formula & symmetry & case & functional & remark & result \\
\hline
Ba2TlVO6 & R-3 & cell parameters taken from Ba2TlNbO6 & HSE06 & doubtful & theoretical band gap 2.06 eV \\
BaSiH6 & Fm-3m & - & rSCAN & - & theoretical band gap 2.42 eV \\
CoNiCu & P4/nmm & - & PBEsol & - & theoretical band gap 0.00 eV \\
NiPd3Au3Al & Ama2 & - & EAM (force field) & doubtful: it relaxed to a cell whose proportions differ from the given one's by over 8% & volume 15.4 Å³/atom \\
Ru2PtAl3 & P4/mmm & under 5 GPa pressure & HSE12 & - & theoretical band gap 0.00 eV \\
RhCu6Pt & P-6m2 & - & PET-OMat-S (machine-learned potential) & - & bulk modulus 167 GPa \\
BeSn2HgSe4 & P2/m & - & HSE06 & - & theoretical band gap 0.00 eV \\
CBr4N2S3 & Pna21 & under 3 GPa pressure & r²SCAN+D3(BJ) & - & longest distance from Br to its first shell of neighbours 2.655 Å; change in volume -13.60 % \\